We ran r²SCAN+rVV10 on a C atom (in C2H3O2; bonded to 2 O and C) of reacted acetic acid (split into C2H3O2 (on La) and H (on O)) on hydroxylated h-La2O3(0001) with 10.0 OH nm⁻² (areal coverage of 0.83 per square nanometer) (remark: one of several forms of this termination; the surface is metastable, as it has a lower form; other products may be lower) and found that its bond distance R(C–O) is 1.26 Å, its length of the C–C bond is 1.51 Å and its vertical position with respect to the top non-H surface atom prior to adsorption is 1.3 Å.
When lithium and hafnium co-doped AlN, hexagonal BN-like polymorph with planarity enforced, 12.5% and 25% of cation sites respectively (fully relaxed, single Al30Hf12Li6N48 SQS) is calculated with LDA (remark: the same calculation in HSE06 missed its lab check), the theoretical band gap E_g (counting any defect levels) is 1.42 eV.
When vacancy-mediated hafnium diffusion in RuAl (Pm-3m) (starting from Hf_Ru + V_Ru, lowest-energy pair with Hf moved to the Al site) is calculated with RPBE on r²SCAN geometries (remark: the same calculation in r2SCAN missed its lab check; an upper bound), the extrinsic diffusion activation energy (fixed vacancy concentration) is 2.03 eV.
When an O atom (bonded to 3 Ga at 1.84 to 1.98 Å) in a-InGaZnO (In:Ga:Zn = 1:4:1) (quenched sample no. 3, free of defects) is calculated with r2SCAN (remark: such values missed their lab check; a learned potential made the glass), the ¹⁷O quadrupole coupling constant (C_Q) is 5.23 MHz and the η_Q is 0.61.